First-principles data

Mg2SeS in P4/mmm | the study of doping limits (r2SCAN, against HSE06's band edges) | Fermi-level limit for hole doping, measured upward from the top of the valence band 0.15 eV | E_C − E_F at the n-type doping limit -0.12 eV | larger of the n-type and p-type doping limits 0.15 eV
Th2CAs in I-42d, (112) surface | r2SCAN+rVV10 | specific surface energy 1.4 J/m^2
tetragonal NaSiBO4 in I-4, tetragonal | HSE06 hybrid DFT | calculated E_g^dir 7.97 eV
CsK3Sn2Cl8 in P1 | r2SCAN+rVV10 | modulus of elasticity in shear 7 GPa | elastic modulus 18 GPa
trigonal MnCdBa2O4 in P3_121, trigonal | r2SCAN+U | largest site-resolved magnetic moment 3.88 Bohr magnetons | volume magnetization μ_0M 0.00 T | magnetic energy difference ΔE = E_other − E_FM (lowest-energy other order) -7 meV per magnetic atom
cubic Ni5Co12Sc7 in P-43m, cubic | r2SCAN meta-GGA | largest site-resolved magnetic moment 1.61 Bohr magnetons | volume magnetization μ_0M 0.55 T | Fermi-level spin polarization magnitude 53 % | magnetic energy difference ΔE = E_other − E_FM (lowest-energy other order) 76 meV per magnetic atom
orthorhombic Ti4ZrN6 in Cmcm, orthorhombic | r2SCAN meta-GGA | elongation ratio of the Wulff shape 1.08 | flatness of the Wulff polyhedron 1.01 | Wulff area ratio A_{hkl}/A_total for the dominant form 35 % | ⟨γ⟩_Wulff 1.73 J/m^2 | 5 nm particle formation energy -1.683 eV/atom
MoO3 in Pna21 | r2SCAN+U | heat of formation -1.9 eV/atom; vs experiment: MoO3 (Pnma): formation enthalpy -1.95 eV/atom
Cs4Li4Cu2Ga2Se5S3 in C2, (132) surface | r2SCAN meta-GGA | specific surface energy 0.3 J/m^2
monoclinic W3VNi4O16 in C2, monoclinic | r2SCAN meta-GGA | modulus of elasticity in shear 76 GPa | elastic modulus 200 GPa
rhombohedral Tl3RbCl2F2 in R-3m, rhombohedral | r2SCAN+rVV10 | crystal density 6.43 g cm⁻³ | energy relative to competing phases 56 meV atom⁻¹ | cohesive energy E_c 3.30 eV/atom
Na2Nb2MoO6 in C2221 | r2SCAN meta-GGA | heat of formation -2.5 eV/atom
thiospinel Ni2CuS4, (310) slab | r2SCAN meta-GGA | specific surface energy 0.7 J/m^2
corundum-type Ta2Mg4O9 in P-3c1, trigonal, (0001) slab | DD-RSH-CAM, as a correction to r2SCAN (remark: about 1.7 eV more on a face of like energy) | IP (DD-RSH-CAM) 7.63 eV | E_vac − E_CBM (DD-RSH-CAM) -0.04 eV
CeNiIn2 in Cmcm | r2SCAN meta-GGA | modulus of elasticity in shear 27 GPa | elastic modulus 71 GPa
orthorhombic Nb2CaSe4 in Pbcm, orthorhombic, (010) slab | r2SCAN meta-GGA | specific surface energy 0.8 J/m^2